film of trigonal BaMg2Bi2(10-11) on M-LiTa3O8(010) by r²SCAN+rVV10 → work of separation 0.907 J m⁻², shortest interatomic distance across the interface 2.01 Å, interfacial dipole shift -0.711 eV